Calculations on La2MoN3 [Immm, orthorhombic] with r2SCAN yield an interband contribution to ε2 at 0.5 eV of 5.3, an interband contribution to ε2 at 0.75 eV of 3.2, an interband contribution to ε2 at 1 eV of 2.5, an interband contribution to ε2 at 1.25 eV of 7.8, an interband contribution to ε2 at 1.5 eV of 17 and an interband contribution to ε2 at 2 eV of 10.
Calculations on AmO3Pu [Pnma, orthorhombic] with r2SCAN yield a Pu-site μ_spin magnitude (incl. SOC) of 3.76 μB, an Am-site μ_spin magnitude (incl. SOC) of 5.63 μB and a total spin moment (SOC included) of 10.69 μB per formula unit.
With r2SCAN+rVV10 shifted to the HSE06 gap, we obtain for RbKSnSe2S [P-1] a refractive index n at 11° from [100] (λ = 589 nm) of 2.05, a n at 589 nm along the indicatrix axis 31° from the crystallographic c axis of 2.20 and a n(589 nm) at 33° from the b axis of 2.27.
Calculations on Sc2Pd4Au3 [C2/m] with r2SCAN yield an unscreened intraband plasma energy of 3.92 eV, a lowest unscreened intraband plasma energy over electric-field directions of 3.41 eV, an energy of the lowest-lying plasmon of 9.69 eV, a solar absorptance αs (opaque) of 45 %, a T_lum (film thickness 10 nm) of 22 % and a hyperbolic spectral bandwidth Δ(ħω) of 0.00 eV.
Calculations on Cl6NaNpRb [P-31c, trigonal] with r2SCAN+rVV10 shifted to the HSE06 gap yield a refractive index n (λ → ∞) of 1.63, an electronic dielectric constant of 2.64, a 589 nm refractive index of 1.65, a long-wavelength Δn of 0.007, an optical birefringence at 589 nm of 0.008 and an Abbe number Vd of 37.
Calculations on PdPtZn [I4mm, tetragonal] with r2SCAN yield an unscreened intraband plasma energy of 7.08 eV, a lowest unscreened intraband plasma energy over electric-field directions of 6.54 eV, a plasmonic quality factor −ε1/ε2 at 633 nm of 0.48, a solar absorptance αs (opaque) of 32 %, a T_lum (film thickness 10 nm) of 29 % and a hyperbolic spectral bandwidth Δ(ħω) of 0.00 eV.
Calculations on AlCa2O6Os [P21/c, monoclinic] with r2SCAN yield a NN Al–O separation of 1.90 Å, a NN Os–O separation of 1.96 Å and a NN Ca–O separation of 2.34 Å.
Calculations on Ba2Bi3 [Immm] with r2SCAN+rVV10 yield a barium 5d density of states at the Fermi energy per eV per barium atom of 0.22, a bismuth 6s density of states at the Fermi energy per eV per bismuth atom of 0.039 and a bismuth 6p density of states at the Fermi energy per eV per bismuth atom of 0.54.
With r2SCAN+U, we obtain for Ca2CrO6W [P-1, triclinic] a net magnetic moment μ of 0.2 μ_B/atom.
Calculations on Ag5Au6Ga [Cmmm, orthorhombic] with r2SCAN yield an interband contribution to ε2 at 0.5 eV of 124, an interband contribution to ε2 at 0.75 eV of 51, an interband contribution to ε2 at 1 eV of 25, an interband contribution to ε2 at 1.25 eV of 13, an interband contribution to ε2 at 1.5 eV of 7.8 and an interband contribution to ε2 at 2 eV of 4.1.
With r2SCAN+U shifted to the HSE06 gap, we obtain for AgAs2MnO7 [C2, monoclinic] a calculated energy difference ΔE (absorption onset minus band gap) of 0.38 eV, a direct absorption onset at α = 10 μm⁻¹ of 1.90 eV, a linear absorption coefficient (direct transitions, 589 nm) of 35 per μm and a η_max of an ideal 0.5 μm thick solar cell (direct transitions only) of 17.5 %.
Calculations on Au8Si [I4/mmm] with r2SCAN yield a L* of 84, a redness (a*) of 6, a colour coordinate b* of 13 and a C* (CIELAB color) of 14.